Simulation summary

According to ωB97M-V//r²SCAN+rVV10, Hf(OEt)4 adsorbed on Si(100)-(2×1), with one H on each dimer atom (coverage 0.42 per nm², intact) (remark: not checked against measurements; counts from the monomer, though the vapour can be largely dimers) has an adsorption energy (negative if bound) of -0.77 eV.

According to rev-vdW-DF2//r²SCAN+rVV10, Co(MeCp)2 adsorbed on α-cristobalite SiO2(101) with 4.9 single silanols per nm² (coverage 0.61 per nm², intact) (remark: the same calculation in r2SCAN+rVV10 missed its lab check) has an adsorption energy (negative if bound) of -0.66 eV.